Calculations on Cu2GeSr (space group #166) with HSE06 hybrid DFT yield a calculated band gap of 0.0 eV.
With M05-2X, we obtain for CsMg2NaSb2 (space group #99) a calculated band gap of 3.4 eV.
Calculations on ordered Hg0.5Mg0.5Se (space group #26) (+1.2% (001) biaxial strain) with r²SCAN0 yield a calculated band gap of 2.4 eV.
With HSE06 hybrid DFT, we obtain for CdPb3SSe3 (space group #44) (+0.5% (001) biaxial strain) a calculated band gap of 1.4 eV.
Calculations on Al2InN6Y3 (space group #12) with r²SCAN0 yield a calculated band gap of 3.1 eV.
With r²SCAN+rVV10, we obtain for Zn3Ga3Te2SeI3 (space group P31m) a calculated band gap of 1.5 eV.
With r2SCAN meta-GGA, we obtain for AgIn2PSe2 (space group #119) (-0.5% (001) biaxial strain) a calculated band gap of 0.4 eV.
With HISS, we obtain for Hf3ZrGe4Sb4 (space group I4mm) a calculated band gap of 0.0 eV.
With HSE06 hybrid DFT, we obtain for CHf2N3Zr2 (space group #99) a calculated band gap of 0.0 eV.
With HSE06 hybrid DFT, we obtain for AuLaPd2 (space group #123) a calculated band gap of 0.0 eV.
With SCAN, we obtain for In2Al2P3As (space group R3m) (+1% uniaxial strain along [0001]) a calculated band gap of 1.2 eV.
Calculations on Ag2Rb2S4Th (space group #12) (at the lattice parameters of K2Ag2ThS4) with HSE06 hybrid DFT yield a calculated band gap of 2.3 eV.
As measured, AlCTa2 (P63/mmc) has a band gap of 0 eV (211 MAX phase, a metal, no gap). Calculations on 211 MAX phase AlCTa2 with HSE03 yield a calculated band gap of 0.0 eV.
With HSE06 hybrid DFT, we obtain for Cd5MgTe6 (space group #156) a calculated band gap of 1.7 eV.
With HSE06 hybrid DFT, we obtain for CuIr7 (space group #225) (at the lattice parameters of Pt7Cu) a calculated band gap of 0.0 eV.
Calculations on Ba3Ge2S8Sr (space group #6) (at the lattice parameters of Ba3SrGe2Se8) with r²SCAN+D3(BJ)-ATM yield a calculated band gap of 2.9 eV.
When ZnF2 (P42/mnm) is measured, the band gap is 7.0 eV. With rev-vdW-DF2, we obtain for ZnF2 (space group R-3m) a calculated band gap of 3.8 eV.
With GW (G₀W₀@r²SCAN), we obtain for ordered Zn0.4Hg0.6Te (space group #119) a calculated band gap of 0.7 eV.
Calculations on Pt2SiTi3 (space group #123) with HSE06 hybrid DFT yield a calculated band gap of 0.0 eV.
Calculations on Ca2LaNbO6 (space group I4/m) with DFT-LDA yield a calculated band gap of 3.0 eV.
Calculations on AlAs4Ga2In (space group #38) with HSE06 hybrid DFT yield a calculated band gap of 1.2 eV.
With DFT-LDA, we obtain for PtSSe3Zr (space group #156) (remark: doubtful: the gap is so narrow that the bands may be crossed or inverted) a calculated band gap of 0.1 eV.
With r2SCAN meta-GGA, we obtain for Mg4SSe2Te (space group #115) (under uniaxial strain of +1.6% in the [110] direction) a calculated band gap of 2.6 eV.
Experiment gives unstrained Sb2Se3 (orthorhombic, Pnma) a band gap of 1.2 eV. Calculations on orthorhombic antimony triselenide (-2% (100) biaxial strain) with RS-DDH yield a calculated band gap of 1.2 eV.